Task: estimate the r2SCAN meta-GGA result for a Zn atom (neighbours O at 1.95, 1.97, 1.98 and 2.03 Å; nearest metal Zn at 3.04 Å) in low-density amorphous InGaZnO4 (4.75 g/cm³) (defect-free, quenched sample 3) (remark: not checked against measurements; a learned potential made the glass).
Answer: initial-state contribution to the Zn 1s binding energy shift from the average over Zn atoms in the defect-free film -0.08 eV

Q: What does r2SCAN meta-GGA give for a Zn atom (bonded to 4 O; 3.49 Å from the defect) at an O vacancy (charge 0; the missing O was bonded to 1 Ga and 2 Zn; nearest metals Ga at 1.5 Å, Zn at 1.6 Å, Zn at 2.0 Å, Zn at 3.5 Å and Zn at 3.6 Å) in amorphous phase of In-Ga-Zn-O with 1:1:2 cation stoichiometry (remark: not checked against measurements; a learned potential made the glass; with the core hole its sign may differ)?
A: The initial-state contribution to the Zn 1s binding energy shift from the average over Zn atoms in the defect-free film is -0.02 eV and the defect-induced initial-state shift in the Zn 1s binding energy of the same atom is 0.09 eV.

Q: What does r2SCAN meta-GGA give for a Zn atom (bonded to 4 O and 1 H; to 4 O without the defect; 1.93 Å from the defect) at interstitial H (charge -1; as H on metal; nearest metals In at 1.8 Å, Zn at 1.9 Å, In at 2.5 Å, In at 2.8 Å and Zn at 2.8 Å) in non-crystalline In-Zn oxide of metal composition In:Zn = 1:1 (remark: not checked against measurements; a learned potential made the glass; usually not the lowest form at this charge; without the cell's charged background, about 0.2 eV higher per unit of positive charge; with the core hole its sign may differ)?
A: The initial-state contribution to the Zn 1s binding energy shift from the average over Zn atoms in the defect-free film is 0.08 eV and the defect-induced initial-state shift in the Zn 1s binding energy of the same atom is 0.13 eV.

Task: estimate the r2SCAN meta-GGA result for a Zn atom (bonded to 5 O; 2.95 Å from the defect) at interstitial H (charge -1; as a hydroxyl; nearest metals In at 2.6 Å, In at 2.8 Å, Zn at 2.8 Å, In at 2.9 Å and Zn at 3.0 Å) in amorphous phase of In-Ga-Zn-O with 4:2:3 cation stoichiometry (remark: not checked against measurements; a learned potential made the glass; it may ionize in a larger cell; metals trap two of the electrons, and in HSE06 such forms are almost never as stable as charge +1; without the cell's charged background, about 0.2 eV higher per unit of positive charge; with the core hole its sign may differ).
Answer: initial-state contribution to the Zn 1s binding energy shift from the average over Zn atoms in the defect-free film -0.15 eV and defect-induced initial-state shift in the Zn 1s binding energy of the same atom -0.05 eV

Q: What does r2SCAN meta-GGA give for a Zn atom (bonded to 3 O and 1 H; to 4 O without the defect; 1.74 Å from the defect) at an O vacancy holding one H (charge -1; as H on metal; the missing O was bonded to 1 Ga and 2 Zn; nearest metals Zn at 1.8 Å, Zn at 2.1 Å, Zn at 2.7 Å, Zn at 2.7 Å and Ga at 2.9 Å) in amorphous Ga-Zn oxide (Ga:Zn = 1:5) (remark: not checked against measurements; a learned potential made the glass; metals trap two of the electrons, and in HSE06 such forms are almost never as stable as charge +1; without the cell's charged background, about 0.2 eV higher per unit of positive charge; with the core hole its sign may differ)?
A: The initial-state contribution to the Zn 1s binding energy shift from the average over Zn atoms in the defect-free film is 0.06 eV and the defect-induced initial-state shift in the Zn 1s binding energy of the same atom is 0.45 eV.

Q: What does r2SCAN meta-GGA give for a Zn atom (bonded to 4 O; 3.66 Å from the defect) at an O vacancy holding two H (charge 0; as two H on metals; the missing O was bonded to 3 Ga; nearest metals Ga at 1.6 Å, Ga at 2.0 Å, Ga at 2.1 Å, Ga at 3.5 Å and Ga at 3.5 Å) in non-crystalline Ga-Zn oxide of metal composition Ga:Zn = 5:1 (remark: not checked against measurements; a learned potential made the glass; with the core hole its sign may differ)?
A: The initial-state contribution to the Zn 1s binding energy shift from the average over Zn atoms in the defect-free film is 0.16 eV and the defect-induced initial-state shift in the Zn 1s binding energy of the same atom is 0.22 eV.

Task: estimate the r2SCAN meta-GGA result for a Zn atom (bonded to 5 O; to 4 O without the defect; 3.36 Å from the defect) at an O vacancy (charge 0; the missing O was bonded to 1 In, 1 Ga and 1 Zn; nearest metals Ga at 1.5 Å, Zn at 1.6 Å, In at 2.2 Å, Zn at 3.3 Å and Zn at 3.4 Å) in amorphous phase of In-Ga-Zn-O with 2:1:2 cation stoichiometry (remark: not checked against measurements; a learned potential made the glass; with the core hole its sign may differ).
Answer: initial-state contribution to the Zn 1s binding energy shift from the average over Zn atoms in the defect-free film 0.19 eV and defect-induced initial-state shift in the Zn 1s binding energy of the same atom -0.04 eV

Task: estimate the r2SCAN meta-GGA result for a Zn atom (bonded to 4 O; to 5 O without the defect; 3.97 Å from the defect) at an O vacancy holding one H (charge +1; as H on metal; the missing O was bonded to 1 In, 1 Ga and 2 Zn; nearest metals Zn at 1.9 Å, In at 2.0 Å, Ga at 2.9 Å, Zn at 3.5 Å and Zn at 3.6 Å) in amorphous phase of In-Ga-Zn-O with 5:1:6 cation stoichiometry (remark: not checked against measurements; a learned potential made the glass; includes a lasting rearrangement of the glass; without the cell's charged background, about 0.2 eV higher per unit of positive charge; with the core hole its sign may differ).
Answer: initial-state contribution to the Zn 1s binding energy shift from the average over Zn atoms in the defect-free film 0.72 eV and defect-induced initial-state shift in the Zn 1s binding energy of the same atom 0.42 eV

Q: What does r2SCAN meta-GGA give for a Zn atom (bonded to 4 O; 1.84 Å from the defect) at an O vacancy (charge 0; the missing O was bonded to 2 In and 1 Zn; nearest metals In at 1.7 Å, Zn at 1.8 Å, In at 1.9 Å, In at 3.3 Å and Zn at 3.3 Å) in amorphous In-Ga-Zn oxide (In:Ga:Zn = 3:1:1) (remark: not checked against measurements; a learned potential made the glass; it may ionize in a larger cell; includes a lasting rearrangement of the glass; with the core hole its sign may differ)?
A: The initial-state contribution to the Zn 1s binding energy shift from the average over Zn atoms in the defect-free film is 0.34 eV and the defect-induced initial-state shift in the Zn 1s binding energy of the same atom is 0.17 eV.

Q: What does r2SCAN meta-GGA give for a Zn atom (bonded to 4 O; 3.30 Å from the defect) at an O vacancy holding two H (charge +2; as one H on metal and a hydroxyl; the missing O was bonded to 1 In and 3 Zn; nearest metals Zn at 1.9 Å, Zn at 2.2 Å, In at 2.3 Å, Zn at 2.8 Å and Zn at 3.1 Å) in non-crystalline In-Zn oxide of metal composition In:Zn = 1:5 (remark: not checked against measurements; a learned potential made the glass; without the cell's charged background, about 0.2 eV higher per unit of positive charge; with the core hole its sign may differ)?
A: The initial-state contribution to the Zn 1s binding energy shift from the average over Zn atoms in the defect-free film is 0.68 eV and the defect-induced initial-state shift in the Zn 1s binding energy of the same atom is 0.08 eV.

Q: What does r2SCAN meta-GGA give for a Zn atom (bonded to 4 O; 3.39 Å from the defect) at interstitial H (charge -1; as H on metal; nearest metals Ga at 1.6 Å, Ga at 2.0 Å, Zn at 2.6 Å, Zn at 3.1 Å and In at 3.3 Å) in amorphous phase of In-Ga-Zn-O with 2:1:3 cation stoichiometry (remark: not checked against measurements; a learned potential made the glass; usually not the lowest form at this charge; without the cell's charged background, about 0.2 eV higher per unit of positive charge; with the core hole its sign may differ)?
A: The initial-state contribution to the Zn 1s binding energy shift from the average over Zn atoms in the defect-free film is 0.07 eV and the defect-induced initial-state shift in the Zn 1s binding energy of the same atom is -0.13 eV.

Q: What does r2SCAN meta-GGA give for a Zn atom (with a share of the trapped electrons; neighbours O at 1.99, 2.00 and 2.00 Å; nearest metal In at 2.59 Å; 4.65 Å from the defect) at interstitial H (charge -1; as a hydroxyl; nearest metals Zn at 2.4 Å, Zn at 2.7 Å, In at 2.7 Å, In at 2.7 Å and In at 2.8 Å) in amorphous phase of In-Ga-Zn-O with 1:3:6 cation stoichiometry (remark: not checked against measurements; a learned potential made the glass; metals trap two of the electrons, and in HSE06 such forms are almost never as stable as charge +1; includes a lasting rearrangement of the glass; without the cell's charged background, about 0.2 eV higher per unit of positive charge; with the core hole its sign may differ)?
A: The initial-state contribution to the Zn 1s binding energy shift from the average over Zn atoms in the defect-free film is 0.68 eV and the defect-induced initial-state shift in the Zn 1s binding energy of the same atom is 0.57 eV.

Q: What does r2SCAN meta-GGA give for a Zn atom (bonded to 5 O; to 4 O without the defect; 3.52 Å from the defect) at an O vacancy (charge 0; the missing O was bonded to 1 In and 3 Zn; nearest metals Zn at 1.7 Å, In at 1.9 Å, Zn at 2.1 Å, Zn at 2.4 Å and Zn at 3.2 Å) in non-crystalline In-Zn oxide of metal composition In:Zn = 1:3 (remark: not checked against measurements; a learned potential made the glass; it may ionize in a larger cell; with the core hole its sign may differ)?
A: The initial-state contribution to the Zn 1s binding energy shift from the average over Zn atoms in the defect-free film is 0.02 eV and the defect-induced initial-state shift in the Zn 1s binding energy of the same atom is 0.02 eV.

Q: What does r2SCAN meta-GGA give for a Zn atom (bonded to 5 O; 3.56 Å from the defect) at an O vacancy (charge 0; the missing O was bonded to 2 In, 1 Ga and 1 Zn; nearest metals Ga at 1.5 Å, In at 1.9 Å, Zn at 2.0 Å, In at 2.6 Å and Ga at 3.0 Å) in amorphous phase of In-Ga-Zn-O with 3:1:2 cation stoichiometry (remark: not checked against measurements; a learned potential made the glass; with the core hole its sign may differ)?
A: The initial-state contribution to the Zn 1s binding energy shift from the average over Zn atoms in the defect-free film is -0.09 eV and the defect-induced initial-state shift in the Zn 1s binding energy of the same atom is -0.03 eV.

Q: What does r2SCAN meta-GGA give for a Zn atom (bonded to 4 O; 3.31 Å from the defect) at interstitial H (charge +1; as a hydroxyl; nearest metals Zn at 2.5 Å, Zn at 2.5 Å, Zn at 2.6 Å, Zn at 2.7 Å and Ga at 3.2 Å) in amorphous In-Ga-Zn oxide (In:Ga:Zn = 1:1:4) (remark: not checked against measurements; a learned potential made the glass; without the cell's charged background, about 0.2 eV higher per unit of positive charge; with the core hole its sign may differ)?
A: The initial-state contribution to the Zn 1s binding energy shift from the average over Zn atoms in the defect-free film is -0.02 eV and the defect-induced initial-state shift in the Zn 1s binding energy of the same atom is 0.08 eV.

Q: What does r2SCAN meta-GGA give for a Zn atom (bonded to 5 O; 3.78 Å from the defect) at an O vacancy (charge +2; the missing O was bonded to 2 In and 1 Ga; nearest metals Ga at 2.2 Å, In at 2.5 Å, In at 2.6 Å, Ga at 3.1 Å and In at 3.4 Å) in amorphous In-Ga-Zn oxide (In:Ga:Zn = 1:4:1) (remark: not checked against measurements; a learned potential made the glass; without the cell's charged background, about 0.2 eV higher per unit of positive charge; with the core hole its sign may differ)?
A: The initial-state contribution to the Zn 1s binding energy shift from the average over Zn atoms in the defect-free film is 0.18 eV and the defect-induced initial-state shift in the Zn 1s binding energy of the same atom is 0.10 eV.